formula; space group; case; method; remark; result
gas-phase reaction vtms → Si(CH2)(CH3)2 + C2H4; -; vtms: vinyltrimethylsilane, SiC5H12; r2SCAN-D4//PBE0-D3(BJ); the same calculation in ωB97M-V missed its lab check on main-group barriers; one-step enthalpy of activation, 298 K 334.4 kJ mol⁻¹
the reaction COH* → CO* + H* on Ni/Si-terminated NiSi(010) (axes b < a < c); -; -; harmonic transition-state theory on r2SCAN+rVV10//rev-vdW-DF2; the same calculation in rev-vdW-DF2 missed its lab check on barriers; "base-10 logarithm of the forward reaction rate constant in s⁻¹ at 200 °C 9.1; base-10 logarithm of the forward reaction rate constant in s⁻¹ at 300 °C 9.7; base-10 logarithm of the forward reaction rate constant in s⁻¹ at 400 °C 10.1; log10 of the reverse reaction rate per site in s⁻¹ at unit coverages and 300 °C 1.3"
P21/c ZrO2 with 18.8% of the cations replaced by Si; -; stress-free, one quasi-random Zr26Si6O64 cell; HSE06; "not checked against measurements; a more distorted form of the stress-free monoclinic phase is lower"; "minimum pseudocubic lattice parameter 5.042 angstrom; intermediate pseudo-cubic cell parameter 5.079 angstrom; length of the longest pseudocubic cell edge 5.332 angstrom"
free-standing Al2O3(100) (θ parent phase, C2/m, thickness of 2 cation layers); -; indexed on a 11.8 × 2.9 × 5.6 Å cell, bare; r2SCAN+rVV10; not checked against measurements; "average surface M–O_3c bond length 1.87 angstrom; average Bader charge of 3-fold coordinated surface O -1.66 e"
the reaction CH2NC* → CHNC* + H* on Ir(111); -; -; rev-vdW-DF2; -; "TS C···H distance (bond cleavage) 1.43 angstrom; ν‡ (magnitude of the imaginary frequency, fixed slab) 704 cm-1; net QTAIM charge on the adsorbate in the transition state -0.50 e; zero-point energy correction to the forward activation energy -0.13 eV"
amorphous SiO2 surface at a coverage of 4.1 OH per nm²; -; "surface O atom (bonded to Si, and to Si of the adsorbate; 0.3 Å below the adsorbate-free surface's top heavy atom; one of 2 alike) beside the adsorbed product of the step O-H* + O-Si(OEt)3* → (O)2Si(OEt)2* + EtOH (earlier: Si(OEt)4 binds at O-H and loses OEt as EtOH), coverage 0.69 per nm²"; r2SCAN+rVV10; "one small patch, and a learned potential made the glass; the surface is metastable, as it has a lower form; the product may have lower forms"; "O–Si bond length 1.62 angstrom; surface–adsorbate O–Si bond length 1.63 angstrom"
the reaction CH3C(C)O* → CH3CC* + O* on Cu(111); -; -; optB88-vdW//rev-vdW-DF2; the same calculation in rev-vdW-DF2 missed its lab check; reaction barrier measured from the adsorbed reactant 1.13 eV
trimethylaluminum (TMA) adsorbed on clean Re(0001); -; coverage 0.95 per nm², intact; rev-vdW-DF2; "the same calculation in r2SCAN+rVV10 missed its lab check; counts from the monomer, though the vapour can be largely dimers"; binding energy to the surface (negative if bound) -1.80 eV
InGaZnO4 with an amorphous structure; -; "O atom (bonded to 3 In; 2.71 Å from the defect) at an O vacancy (charge 0; the missing O was bonded to 3 In and 1 Ga; nearest metals Ga at 1.8 Å, In at 2.0 Å, In at 2.3 Å, In at 2.6 Å and Ga at 3.6 Å)"; LAK on r2SCAN geometries; "such values missed their lab check; a learned potential made the glass; it may ionize in a larger cell"; ¹⁷O QCC (C_Q) 4.51 MHz
AlB2-type HfB2; -; -; RPBE + Boltzmann transport with electron-phonon scattering; the same calculation in r2SCAN missed its lab check on Hall coefficients for a constant mean free path; "low-field Hall coefficient R0 for H ∥ a at T = 295 K -21.1 ×10⁻¹⁰ m³/C; initial slope dρ_H/dB of the ordinary Hall resistivity at 295 K for B ∥ c (negative if electron-like) -11.8 ×10⁻¹⁰ m³/C; 295 K ordinary Hall coeff. (low field, avg. over directions, − for electrons, + for holes) -18.0 ×10⁻¹⁰ m³/C; 295 K Hall mobility calculated from directional means (phonon scattering only) 350 cm²/Vs"
RhCl2* → RhCl* + Cl* on Rh(111); -; -; rev-vdW-DF2; this method puts whole depositions too far uphill; reaction energy for separately adsorbed reactants and products 0.17 eV
Te-alloyed polar Pca2₁ ZrO2 with Te on 3.12% of cation sites; -; stress-free, one quasi-random Zr31TeO64 cell, uniform polarization reversal with oxygen crossing the cation planes, through Pbcm; r2SCAN+rVV10; -; "mean displacement of the anion sublattice relative to the cation sublattice 0.703 angstrom; average dynamical charge per anion along the switching path -2.06 e"
amorphous In-Zn mixed oxide with a molar In-to-Zn ratio of 1:2; -; "In atom (bonded to 4 O and 1 H; to 5 O without the defect; 1.93 Å from the defect) at an O vacancy holding two H (charge 0; as two H on metals; the missing O was bonded to 2 In and 2 Zn; nearest metals Zn at 1.9 Å, In at 2.1 Å, In at 2.2 Å, Zn at 3.0 Å and Zn at 3.3 Å)"; LAK on r2SCAN geometries; "such values missed their lab check, which had only other elements; a learned potential made the glass"; QCC C_Q for In-115 278 MHz
reaction Ru(C6H6)(chd)* → Ru(cyclo[CCHCHCHCHCH])(chd)* + H* on Ru(0001) precovered with 3.8 CO per nm²; -; 1.59 nm² cell, chd: 1,3-cyclohexadiene; rev-vdW-DF2; -; "TS C···H distance (bond cleavage) 1.57 angstrom; ν‡ (magnitude of the imaginary frequency, fixed slab) 806 cm-1; net QTAIM charge on the adsorbate in the transition state 0.00 e; zero-point energy correction to the forward activation energy -0.14 eV"
aq. Br2 oxidation of InCl2(H2O)-SbH2 (In-Sb bond, InSb cluster model); -; 3 further explicit waters, etchant at 1 mol/L, one-step oxidation; ωB97M-V/SMD//B3LYP-D4; "this method missed its lab check; in ωB97M-V/SMD it lies below a neighboring minimum, so is no barrier from that side; includes the metal's uptake of water; the metal may hold too few waters"; Gibbs energy of activation Δ‡G at 25 °C referenced to the separated reactants (In–Br and Sb–Br bond making, In–Sb and Br–Br bond breaking) 42.9 kJ mol⁻¹
monoclinic (P21/c) Hf0.5Zr0.5O2 with Mg on 3.12% of the cation sites and compensating vacancies on 1.56% of the O sites; -; clamped to the polar phase's (001) plane at +3% biaxial strain, in its own lowest orientation, one quasi-random Zr16Hf15MgO63 cell; r2SCAN+rVV10; -; "crystallographic density 7.624 g/cm^3; effective phonon frequency of the polar modes 338 cm-1"
TaSi2; #180; silicon-site silver; optB86b-vdW on r2SCAN geometries; not checked against measurements; solution energy of Ag relative to bulk Ag and bulk Si 1.80 eV
interstitial O in amorphous In-Zn oxide (In:Zn = 1:5); -; at a site where it rests at charge 0 as a peroxide ion, with O bonded to In at 2.13 Å, In at 2.44 Å, and O bonded to Zn at 1.97 Å, Zn at 2.07 Å, In at 2.22 Å; HSE06 (relaxed in HSE06); "a learned potential made the glass; not checked against measurements, and a related check on crystals missed; one site in one model"; "(-1/0) defect level below the bottom of the conduction band 0.46 eV; (-2/-1) defect level below the bottom of the conduction band 1.53 eV; (-2/0) defect level above the top of the valence band 1.23 eV; (-1/0) defect level above the top of the valence band 1.76 eV; (-2/-1) defect level above the top of the valence band 0.69 eV"
gas-phase reaction Li(NEt2) → Li + NEt2; -; -; ωB97M-V//PBE0-D3(BJ); not checked against measurements; "reaction enthalpy for bond cleavage at 298 K 251.8 kJ mol⁻¹; Gibbs energy change on reaction at 298 K and 1 bar 216 kJ mol⁻¹; Gibbs energy change on reaction at 500 K and 1 bar 191 kJ mol⁻¹; Gibbs energy change on reaction at 700 K and 1 bar 166 kJ mol⁻¹"
O3 on unpassivated, bare Pt(111); -; coverage 0.94 per nm², reacted: split into O2 (on Pt) and O (on Pt), 1 O-O bond opened; r2SCAN+rVV10; "this method missed its lab check; other products may be lower"; reactive adsorption energy relative to the gas-phase molecule (negative = exothermic) -3.89 eV
amorphous In-Zn mixed oxide with a molar In-to-Zn ratio of 2:1; -; "O atom (neighbours In at 2.08 Å (which has 6 O), In at 2.10 Å (5 O), In at 2.14 Å (5 O); 2.88 Å from the defect) at an O vacancy (charge 0; the missing O was bonded to 3 In; nearest metals In at 1.6 Å, In at 2.0 Å, In at 2.3 Å, In at 3.6 Å and In at 3.6 Å)"; HSE06 on r2SCAN geometries; "such values missed their lab check; a learned potential made the glass; it may ionize in a larger cell"; "¹⁷O QCC (C_Q) 5.98 MHz; asymmetry parameter of the nuclear quadrupole interaction 0.37"
amorphous 3:1:2 indium-gallium-zinc oxide; -; "In atom (with a share of the trapped electrons; neighbours O at 2.14, 2.18, 2.22, 2.23 and 2.40 Å; nearest metal Ga at 3.06 Å; 1.94 Å from the defect) at an O vacancy (charge 0; the missing O was bonded to 2 In, 1 Ga and 1 Zn; nearest metals Ga at 1.5 Å, In at 1.9 Å, Zn at 2.0 Å, In at 2.6 Å and Ga at 3.0 Å)"; LAK ΔSCF on r2SCAN geometries; "not checked against measurements; a learned potential made the glass"; In 3d core-level shift (CLS) from the mean In binding energy in the pristine film -0.50 eV
isolated Al⁰–Cs⁰ atom pair; -; lowest electronic state found, spin-unrestricted; scalar-relativistic r2SCAN; -; "2M_S at R = 0.6 Å 2; 2M_S at R = 0.7 Å 2; 2M_S at R = 0.8 Å 4; 2M_S at R = 0.9 Å 4; 2M_S at R = 1 Å 4; 2M_S at R = 1.1 Å 2"
MoOBr3* → MoOBr2* + Br* on Mo(110); -; -; rev-vdW-DF2; "this method missed its lab check; further bonds break past the saddle"; reaction barrier measured from the adsorbed reactant 0.09 eV